Compound  Symmetry  System  Functional  Remark  Result
TiN  Fm-3m  cleavage through a sheet of Zr on Ti sites in the (100) plane, 2.79 Zr per nm² or 1 per 4 primitive cells of the plane, neutral cell, cut between atomic planes 2.12 Å apart, with Ti and N outermost on both sides, with Zr in the crystal before cleaving  DFT-r2SCAN  -  Zr Bader charge 2.08 e; shortest Zr-N interatomic distance 2.171 Å; out-of-plane expansion at the sheet 0.11 Å
4H-carborundum  P6_3mc  substitutional titanium on the silicon site paired with substitutional magnesium on the silicon site, both defects at cubic (k) sites of the Si sublattice, net magnetic moment 1 μB when the charge is -1 and 0 μB when it is -2  HISS  -  configuration coordinate displacement ΔQ for the -1/-2 transition 0.85 amu^½ Å; largest atomic displacement between the -1 and -2 charge states 0.08 Å
oxygen vacancy near the interface between amorphous Al2O3 and ZnO(11-20)  -  z = 4.2 Å into a-Al2O3 (z = 0 at interface 2), bonding neighbors: 3 Al  DFT-HSE06  one site in one model  net spin magnetic moment in charge state +1 1 Bohr magnetons; shortest Al-Al distance across the vacancy in charge state +1 3.20 Å; Hirshfeld spin population of the most spin-polarized atom, Al, charge state +1 0.35 Bohr magnetons
amorphous indium zinc oxide with an atomic In:Zn ratio of 2:1  -  O atom (bonded to 3 In and 1 Zn at 2.08 to 2.24 Å), defect-free, melt-quenched sample 5  HSE06 on r²SCAN geometries  such values missed their lab check; a learned potential made the glass; the sign means little, as η is near 1  ¹⁷O quadrupolar coupling constant C_Q -2.31 MHz
reaction MoCp2Cl2* → Mo(cyclo[CCHCHCHCH])CpCl2* + H* on Mo(110) precovered with 14.3 Zn per nm²  -  slab cell with a surface area of 1.75 nm²  harmonic transition-state theory on RPBE//rev-vdW-DF2  the barrier may be too high, as the path starts above the reactants' lowest state; may be too fast, as any rise to the separated fragments isn't counted  log10 of the forward rate coefficient in s⁻¹ at 200 °C -2.9; log10 of the forward rate coefficient in s⁻¹ at 300 °C -0.2; log10 of the forward rate coefficient in s⁻¹ at 400 °C 1.7; log10 of the reactive sticking coefficient at 300 °C -17.6
thermal ALD of Co on Co(0001) from Co(CO)3(NO), then O2, then CH3OH  -  doses: 10 Pa for 2 s then 100 Pa for 10 s then 100 Pa for 10 s, with 5 s purges  a mean-field microkinetic model on RPBE//rev-vdW-DF2 (worse than guessing on published processes)  this model missed its lab check; the model has no sink for the precursor's carbon, so any that stays limits growth; self-limited growth, with solid Co3O4 favoured; not yet steady  net growth per cycle of cobalt at a deposition temperature of 200 °C 1.2 atoms/nm²
aqueous-phase oxidation of Si(SiH3)F2-SiH3 (a model cluster for silicon) by HO2⁻ at the Si-Si bond  -  microsolvated by 4 additional H2O, c(etchant) = 1 mol/L, oxidation in multiple steps  ωB97M-V/SMD//B3LYP-D4  this method missed its lab check; a deeper minimum may come first, from which it would be higher  gas-phase electronic contribution to the activation free energy at 25 °C 42.1 kJ mol⁻¹; continuum solvation contribution to ΔG‡ at 25 °C -3.3 kJ mol⁻¹; ΔZPE‡ at 25 °C -5.4 kJ mol⁻¹; thermal enthalpy contribution to ΔG‡ at 25 °C -0.9 kJ mol⁻¹; entropic barrier −TΔS‡ at 25 °C 2.3 kJ mol⁻¹
substitutional Sc at the Zr site 1.1 Å below the Si-terminated ZrSi2(021) surface  -  axes c < a < b  BEEF-vdW on rescaled rev-vdW-DF2 geometries  the same calculation in rev-vdW-DF2 missed its lab check on pure metals  substitutional energy of Sc at the Zr site (μ_Sc and μ_Zr from the pure solids) 0.17 eV; segregation energy relative to the equivalent site 4.6 Å below the surface (negative if this site is favored) -0.23 eV
zinc interstitial in amorphous SrTiO3  -  q = +2, EF = Eg/2 above the VBM, average of the lowest-energy sites of all cells  HSE06 on r²SCAN geometries  not checked against measurements; a learned potential made the glass  insertion energy relative to an isolated Zn atom -2.28 eV
Si0.5Ge0.5(100), with OH on each dimer's Si and H on its Ge, on alternate sides of the row  -  F atom (in F4S, which has no bond to the surface; bonded to S; one of 2 alike) of reacted SF6 (split into F4S (with no bond to the surface) and 2 × F (on Si)), coverage 0.82 per nm²  r²SCAN+rVV10  one random arrangement of the alloy; other products may be lower  F-S bond distance 1.57 Å; z − z(top heavy atom of the adsorbate-free surface) 2.2 Å
transition state for the oxidative addition reaction Pt(CH3)2(CO)2 + HBr → PtH(CH3)2Br(CO)2 in the gas phase  -  singlet pathway  ωB97X-D3(BJ)  -  abs(ν_imag) 580 cm^-1; Hirshfeld group charge Q of the atoms originating from the first reactant 0.18 e
amorphous indium zinc oxide with an atomic In:Zn ratio of 1:1  -  O atom (bonded to 3 In and 1 Zn; 3.64 Å from the defect) at an O vacancy with one H 2.3 Å away (charge -1; as H on metal; the missing O was bonded to 1 In and 3 Zn; the metals nearest to the vacant site are In at 1.9 Å, Zn at 2.0 Å, Zn at 2.2 Å, Zn at 2.2 Å and In at 3.0 Å)  HSE06 on r²SCAN geometries  such values missed their lab check; a learned potential made the glass; it may ionize in a larger cell; metals trap two of the electrons, and in HSE06 such forms are almost never as stable as charge +1  ¹⁷O quadrupolar coupling constant C_Q 2.54 MHz
iridium  Fm-3m  [1-10] step on the (110) surface, vicinal (7 7 -1), 13.4 Å terraces, step height 1 ML, no reconstruction, avg. over Ir sites with CN = 7 for r_cut = 3.25 Å  DFT-PBEsol  -  outward relaxation perpendicular to the vicinal surface relative to the bulk-terminated position -0.15 Å; average bond length change relative to bulk -2.5 %; occupied d-band center relative to the Fermi level -2.96 eV
Al(CH3)2Cl* ⟶ Al(CH3)Cl* + CH3* on Al/Sc-terminated Al3Sc(111) with a Cp areal density of 3.0 per nm²  -  slab cell with a surface area of 2.03 nm²  harmonic transition-state theory on r²SCAN+rVV10//rev-vdW-DF2  the same calculation in rev-vdW-DF2 missed its lab check on clean surfaces' barriers; the surface itself rearranges; may include a further rebuilding of the surface; may be too fast, as any rise to the separated fragments isn't counted  log10 of the forward rate coefficient in s⁻¹ at 200 °C 3.3; log10 of the forward rate coefficient in s⁻¹ at 300 °C 4.8; log10 of the forward rate coefficient in s⁻¹ at 400 °C 5.9
gallium mononitride  -  vacant gallium site paired with substitutional magnesium on the gallium site, N↑ − N↓ equivalent to 3 μB at q = -1 and 2 μB at q = -2  HISS  the spin is unsure; the pair isn't bound at some charges; from an extrapolated curve; such barriers missed their lab check, and real ones can be far lower  classical barrier for electron capture at charge state -1 (configuration-coordinate diagram) 0.52 eV; hole capture barrier Eb (classical, CCD, initial charge state q = -2) 0.92 eV
CH2C(O)CHC(CH)O adsorbed on Al/Ru-terminated RuAl(110)  -  -  optB88-vdW//rev-vdW-DF2  the same calculation in rev-vdW-DF2 missed its lab check  formation energy referenced to gas-phase CH4, H2O and H2 4.74 eV
amorphous In-Ga-Zn oxide (In:Ga:Zn = 1:4:1)  -  In atom (neighbours O at 2.01, 2.05, 2.09, 2.18 and 2.37 Å; nearest metal Ga at 3.20 Å; 2.63 Å from the defect) at interstitial H (charge +1; as a hydroxyl; nearest metals Ga at 2.4 Å, Zn at 2.5 Å, In at 2.6 Å, In at 2.8 Å and Zn at 3.4 Å)  LAK ΔSCF on r²SCAN geometries  not checked against measurements; a learned potential made the glass; without the cell's charged background, about 0.2 eV higher per unit of positive charge  core-electron binding energy shift ΔCEBE of In 3d from the In mean in the defect-free film 0.14 eV
amorphous gallium zinc oxide with an atomic Ga:Zn ratio of 1:2  -  Zn atom (bonded to 4 O; 3.96 Å from the defect) at interstitial H (charge -1; as a hydroxyl; nearest metals Zn at 2.2 Å, Zn at 2.4 Å, Zn at 2.4 Å, Zn at 2.5 Å and Zn at 2.6 Å)  DFT-r2SCAN  such values missed their lab check; a learned potential made the glass; metals trap two of the electrons, and in HSE06 such forms are almost never as stable as charge +1; includes a lasting rearrangement of the glass  ⁶⁷Zn quadrupole coupling C_Q (eQV_zz/h) 27.0 MHz; quadrupole asymmetry parameter η 0.85
hydroxylated m-HfO2(-111) with 2.3 μ1-OH and 2.3 bridging OH per nm²  -  ordered monolayer of the silanetriol C8H20O3Si (O-H* + R-Si(OH)3 → O-Si(OH)2R* + H2O, R = octyl), coverage 2.29 molecules nm⁻², 1 per surface cell  r²SCAN+rVV10 on rev-vdW-DF2 geometries  this kind of calculation missed its lab check; such changes were mostly too negative; the silanes aren't cross-linked; protons moved, so the layer isn't quite the equation's product; includes a rearrangement of the surface  Φ_coated − Φ_uncoated (step in E_vac at zero band bending) -1.32 eV
Si(CH3)(OH)2–OSiH3 + HF (aqueous Si–O cleavage, low-k organosilicate cluster model)  -  no extra explicit H2O, [etchant] = 1 M, associative mechanism  PBE0-D3(BJ)/SMD//B3LYP-D4  this method missed its lab check  Gibbs free energy barrier at 25 °C (largest rise from the reactants or any preceding minimum) 99.0 kJ mol⁻¹; base-10 logarithm of the per-bond Eyring rate in s⁻¹ at 25 °C and an etchant concentration of 1 mol L⁻¹ -4.6
H2O2/NH3 oxidation of the Ge-Ge bond in GeH(GeH3)2-GeH3, a cluster model of germanium, in water  -  +3 explicit H2O, [preassociated etchant] = 1 M, one-step oxidation  r²SCAN-D4/SMD//B3LYP-D4  this method missed its lab check; the change with temperature is unreliable; ωB97M-V's barriers for Ge and SiGe are far above those from measured etch rates  log10 k (Eyring, per bond, k in s⁻¹, 80 °C, 1 M preassociated etchant) -3.8
rhodium interstitial in amorphous SrTiO3  -  q = -1, EF = Eg/2 above the VBM, average of the lowest-energy sites of all cells  r²SCAN+rVV10 on r²SCAN geometries  not checked against measurements; a learned potential made the glass  formation energy in the Rh-rich limit (bulk Rh reference) 3.13 eV; insertion energy relative to an isolated Rh atom -2.66 eV
α-quartz SiO2  P3221  S on O's site next to a vacancy of Si, charge -1, spin 1/2, about C1 symmetry, nucleus: S with 1 O at 1.63 Å and 1 Si at 2.26 Å, part of the defect and with the most spin  r²SCAN on HSE06 geometries  this charge is never the stable one  ³³S NQCC -44.1 MHz; net spin within the atom's Voronoi cell 0.557 electrons
tungsten monocarbide  P-6m2  platinum in an interstitial position  PBEsol on r²SCAN geometries  not checked against measurements; it pushes an atom of C off its site  Pt defect formation energy (reference: elemental bulk Pt) 11.66 eV